Simulation summary

formula, symmetry, case, theory, formation energy [eV]
VNi6In, P4/mmm, "neutral N interstitial, 32-atom cell, from the pure elements", r²SCAN, 0.35